DFT results

(010) CrZr2N3 surface (Immm), 4.5 Å slab / PBEsol / work function φ: 3.07 eV
LaYAg2 (Fm-3m), (110) surface, 7.8 Å film / PBEsol / work function φ: 3.10 eV
(110) AlWTi2 surface (Fm-3m), 11.1 Å slab / r2SCAN+SOC / work function φ: 4.53 eV
(11-20) Cu2CaAs2 surface (P-3m1), 4.0 Å slab / r2SCAN+SOC / work function φ: 4.22 eV
(010) Hf6CN5 surface (Cmmm), 6.8 Å slab / HSE06 (remark: doubtful) / work function φ: 1.97 eV
(110) GaCo2Nb2Sb surface (I-42d), 8.2 Å slab / r2SCAN+rVV10 / work function φ: 4.27 eV
Sc4GaAlN2 (P-6m2), (11-20) surface, 6.4 Å film / r2SCAN / work function φ: 2.90 eV
(110) CoFe4Zr5 surface (P4/mmm), 8.8 Å slab / HSE06 (remark: doubtful) / work function φ: 4.10 eV